Computed values

| Compound | Symmetry | Method | Single-crystal elastic constant C44 [GPa] | νH | Longitudinal wave speed cL in a polycrystal [km s⁻¹] | Transverse elastic wave velocity in the polycrystal [km s⁻¹] | Elastic Debye temperature θD [K] |
|---|---|---|---|---|---|---|---|
| Pb2SnS2Se | P-3m1 | PET-OMAD-S (machine-learned potential) | 46.02 | 0.297 | 3.461 | 1.859 | 209.0 |